First-principles data

Sc2Au (Pnma), (001) surface
functional: r²SCAN
surface energy: 1.5 J/m²

strained Si:Bi ([Bi] = 5×10¹⁶ cm⁻³, ε = −0.3%)
functional: VASP (PBEsol)
binding energy: 44.5 meV
rms radius: 2.59 nm
freeze-out temperature: 127 K

InGa(BO3)2 (No. 148)
functional: r2SCAN+rVV10, averaged at 300 K
mean hole mass: 2.05 mₑ

MoC on 2.2 nm HfO2 and 1 nm SiO2, cap plane with 2 Y, contact plane with 4 Hf
functional: PBE
work of separation: 5.56 J/m²

Si–NH–Si dimer capped with HS on the left and Br on the right and strained by +0.5%
functional: VASP (PBE, half hole)
N 1s shift: -1.33 eV
Si 2p shift of the right atom: 1.06 eV

LiSbClF5(1 0 1) (No. 1), against: InP
functional: r2SCAN+rVV10
ionisation energy by the slab's functional: 9.43 eV
electron affinity by the slab's functional: 5.22 eV

HfTiO4 (No. 35)
functional: HSE06
calculated least direct gap: 4.47 eV

LuSI (Pmmn)
functional: rev-vdW-DF2
volume: 32 Å³ per atom

Ba2HfSiO6 (Fm-3m)
functional: r²SCAN
hole self-trapping energy: 0.32 eV
depth of the self-trapped hole's level: 1.22 eV

ZnTe, doped with 10^17.25 cm⁻³ Cu, grown at 600 °C with anion share 1
functional: VASP (PBEsol)
log10 of the holes per cm³: 18.44
log10 of the solubility per cm³: 20.19
supersaturation: -0.839 eV

HgPtV2O8 (No. 12)
functional: HSE06
calculated least direct gap: 3.53 eV

Ca2NiMnO6 (No. 146)
functional: r2SCAN+U
remark: the magnetic order is undecided
largest atomic moment: 2.63 μB
magnetisation: 0.31 T
lead of parallel spins over the best other order: 0.0 meV per magnetic atom

PbSiF8 (C2/m), (100) surface
functional: r2SCAN+rVV10
semilocal ionisation energy: 10.66 eV
semilocal electron affinity: 7.24 eV

TlTaF6 (No. 148)
functional: r²SCAN
formation energy: -3.2 eV per atom

Si: the Si(001) surface with 1 B, 2 Cl and 3 Si added, structure f8761a
functional: our DFT code (PBEsol)
energy from the start: -0.57 eV

LiBiO2 (No. 164)
functional: r2SCAN+rVV10
magnetic moment: 0.0 μB per atom